Simulation summary

LAK on r2SCAN geometries run on reduced-density amorphous InGaZnO4 (ρ = 5.53 g cm⁻³), Zn atom (with a share of the trapped electrons; neighbours O at 1.97 and 2.07 Å; H at 1.93 Å; nearest metal In at 2.64 Å; 1.93 Å from the defect) at an O vacancy holding one H (charge -1; as H on metal; the missing O was bonded to 1 Ga and 2 Zn; nearest metals Ga at 1.8 Å, Zn at 2.1 Å, Zn at 2.6 Å, In at 2.9 Å and Ga at 3.1 Å) (remark: such values missed their lab check; a learned potential made the glass; the structure isn't a minimum in HSE06; it may ionize in a larger cell; metals trap two of the electrons, and in HSE06 such forms are almost never as stable as charge +1; includes a lasting rearrangement of the glass) finished: C_Q(⁶⁷Zn) = 28.0 MHz, asymmetry η_Q of the quadrupole coupling tensor = 0.50